Simulation summary

compound & space group & system & functional & result \\
\hline
orthorhombic ordered Sc$_{0.4}$Al$_{0.6}$N & Imm2, #44 & neutral aluminum-site vacancy (VAl) (site 1 of 2), 50-atom cell & r2SCAN+D3(BJ)-ATM & net μ$_{spin}$ per cell 3 Bohr magnetons; largest single-site spin moment (m$_{max}$) 0.582 Bohr magnetons \\
orthorhombic Cd1 Te3 Zn2 & Imm2, #44 & - & HSE06 & unit-cell edge length a 4.432 Å; b-axis length 13.32 Å; c 6.298 Å; density 5.591 g/cm^3; average nearest-neighbour interatomic distance 2.688 Å; minimum distance between any two atoms 2.662 Å \\